Simulation summary

| formula | space group | system | theory | remark | result | measured |
|---|---|---|---|---|---|---|
| C40 chromium disilicide | #180 | (0001) slab, 4.2-Å-thick slab | BLYP | doubtful | theoretical E_gap 0.0 eV | bulk CrSi2 (C40, P6222): band gap 0.35 eV (thermal gap, resistivity and Hall effect) |
| HfZrCN | #160 | (11-20) slab, 6.5-Å-thick slab | DFT (PBEsol) | - | D(E) averaged from about 0.2 eV below to about 0.2 eV above EF 0.484 states/eV per atom | - |
| NaBi3 | #194 | (0001) slab, 8.4-Å-thick slab | PET-MAD-S 1.6 (machine-learned potential) | - | surface energy σ 0.2 J/m² | - |
| MgYAg | #157 | neutral vacant Y site, 27-atom supercell, elemental reference states | r2SCAN meta-GGA | - | defect formation energy 2.5 eV | - |
| β-gallium oxide | #12 | (100) slab, 17.9-Å-thick slab | DFT (PBE) | doubtful: it includes the strain energy of another functional's geometry | surface energy σ 0.4 J/m² | - |
| tin dioxide (SnO2) | - | substitutional In impurity at the Sn site in a sheet, dopant: In, 14.3% | DFT (PBE) | - | thickness t measured between outermost atomic centres 2.032 Å; mean dopant–neighbour distance over the 6 closest atoms 2.185 Å; relative variation of the area per atom 1.239 % | - |
| Pb5S3SeTe | R3m | Al substituting for Pb (site 1 of 5), 1 in 20 | DFT-LDA | doubtful: it includes the strain energy of another functional's geometry | substitutional energy -0.2 eV | - |
| SbNbSe4 | #10 | nanosheet, 3-layer | PBE+D3(BJ) | - | avg. NN distance rNN 2.608 Å; thickness t measured between outermost atomic centres 14.91 Å; average interlayer distance d 5.847 Å | - |